Simulation summary

Sc$_2$CaSe$_4$ [I422]; DFT-r2SCAN; harmonic mean of the directional hole effective masses 0.896 m₀
CuY$_2$Mg [P4mm]; DFT-PBEsol; D(E) averaged from about 0.2 eV below to about 0.2 eV above E$_F$ 1.276 states/eV per atom; Fermi-surface average of v$_F$ 2.982 10⁵ m/s; Hill-averaged shear modulus G$_H$ 22.85 GPa; Young's modulus (Voigt–Reuss–Hill average) 59.29 GPa; stiffness matrix element C11 74.96 GPa; stiffness matrix element C12 27.51 GPa
ordered BeCd$_{0.5}$Zn$_{1.5}$Te$_3$ [P3m1]; PET-OMat-S (machine-learned potential); stiffness matrix element C44 16.60 GPa; polycrystalline Poisson's ratio ν (Hill average) 0.298; longitudinal sound speed in the polycrystalline material 3.651 km s⁻¹; S-wave velocity of the polycrystalline material 1.958 km s⁻¹; Debye temperature from elastic constants 213.6 K
InZr$_4$SiC$_2$ [P$\bar{6}$m2]; DFT-r2SCAN; formation energy -0.86 eV per atom
VNb2W3 [P4/mmm]; HISS; frequency of the lowest Γ-point optical mode (negative values denote imaginary frequencies) 20.73 cm⁻¹
HfSnO4 [I-4m2], -0.8% biaxial strain in the (110) plane; DFT-r2SCAN; energy difference ΔE with respect to the unstrained lattice 1.190 meV atom⁻¹; mean in-plane stress σ$_∥$ (positive = tensile) -1.558 GPa
Zn$_2$MgS$_2$Se [I$\bar{4}$m2]; PET-OMAD-S+D3(BJ) (machine-learned potential); frequency of the lowest Γ-point optical mode (negative values denote imaginary frequencies) 69.47 cm⁻¹
hcp Co; DFT-r2SCAN (remark: doubtful); Fermi-surface average of v$_F$ 3.613 10⁵ m/s
ordered ZnS$_{0.2}$Se$_{0.8}$ [R3m], -1.2% isotropic strain within the (11$\bar{2}$0) plane; DFT-r2SCAN; energy difference ΔE with respect to the unstrained lattice 2.563 meV atom⁻¹; mean in-plane stress σ$_∥$ (positive = tensile) -1.561 GPa
Ca3BN3 [P4/mmm]; DFT-PBEsol; frequency of the lowest Γ-point optical mode (negative values denote imaginary frequencies) 106.6 cm⁻¹
T′-CuLa$_2$O$_4$ [I4/mmm], +2% isotropic strain within the (001) plane; DFT-PBEsol; bulk resistivity at room temperature 47.8 μΩ·cm
AlTi$_2$Si [P4/mmm]; HSE12; calculated bandgap energy 0.00 eV
NbTa$_2$CN$_2$ [Pm]; AM05; D(E) averaged from about 0.2 eV below to about 0.2 eV above E$_F$ 0.223 states/eV per atom
AlB$_2$P$_2$As [Imm2], P = 5 GPa; DFT-HSE06; calculated E$_g$^dir 0.964 eV
ordered Ba$_3$In$_2$As$_{0.5}$P$_{3.5}$ [P1]; DFT (LDA) (remark: doubtful: it includes the strain energy of another functional's geometry); formation energy -0.83 eV per atom
Ni$_2$PtRu$_3$ [P3m1]; AM05; D(E) averaged from about 0.2 eV below to about 0.2 eV above E$_F$ 1.298 states/eV per atom; spin polarization ratio near the Fermi energy -38.58 %; largest atomic spin magnetic moment 0.600 μ_B
AuZr$_3$ [Pm$\bar{3}$n], at the lattice parameters of Ti$_3$Au; DFT-r2SCAN; electron-phonon coupling strength λ 0.566; mean free path of electrons at 300 K 4.128 nm
TlLiCl$_2$ [Cmcm], +3% isotropic strain within the (010) plane; CHGNet 0.3.0 (machine-learned potential); energy difference ΔE with respect to the unstrained lattice 1.854 meV atom⁻¹; mean in-plane stress σ$_∥$ (positive = tensile) 0.339 GPa
Ga$_2$C [P6$_3$/mmc]; DFT-PBEsol; bulk resistivity at room temperature 35.7 μΩ·cm
Rb2LiSb [No. 216]; MACE-MPA-0+D3(BJ) (machine-learned potential) (remark: without LO-TO splitting); maximum zone-center phonon frequency (no LO-TO splitting) 188 cm⁻¹
VCa$_5$O$_6$ [C2/m], +2% strain applied along the [010] axis; r²SCANh (remark: not the ground state); magnetic moment 0.25 μB per atom
Mg$_2$SrH$_6$ [P4/mmm]; DFT-HSE06; mean atomic volume 12.7 Å³/atom
WO$_2$Cl$_2$ [Pmc2$_1$], -3% isotropic strain within the (100) plane; rVV10; frequency of the lowest Γ-point optical mode (negative values denote imaginary frequencies) 23.74 cm⁻¹
KRhSe2 [R3m]; rev-vdW-DF2 (remark: without LO-TO splitting); maximum zone-center phonon frequency (no LO-TO splitting) 227 cm⁻¹
Cd$_2$GeS$_4$ [I$\bar{4}$2m]; DFT-r2SCAN; conduction-band effective mass 0.24 m₀
Sc2Te2S [C2/c]; DFT-HSE06; calculated bandgap energy 0.51 eV
MoNbTa$_4$C$_3$ [P3m1]; DFT-HSE06; formation energy -0.66 eV per atom
Ga2Al3As5 [Cm]; DFT-HSE06; formation energy -0.56 eV per atom
In2PdNi [P4/mmm]; DFT-PBEsol; D(E) averaged from about 0.2 eV below to about 0.2 eV above E$_F$ 0.416 states/eV per atom; Fermi-surface average of v$_F$ 8.020 10⁵ m/s; Hill-averaged shear modulus G$_H$ 37.32 GPa; Young's modulus (Voigt–Reuss–Hill average) 102.7 GPa; stiffness matrix element C11 208.1 GPa; stiffness matrix element C12 76.25 GPa
La$_2$AsTe [P4/mmm], at the lattice parameters of La$_2$AsSe; HISS (remark: without LO-TO splitting); maximum zone-center phonon frequency (no LO-TO splitting) 208 cm⁻¹
Ca2PtSe [P4/mmm]; WC+SOC; harmonic mean of the directional hole effective masses 0.250 m₀
AlFe$_2$Ge [P4/mmm]; OFR2; magnetic moment 0.06 μB per atom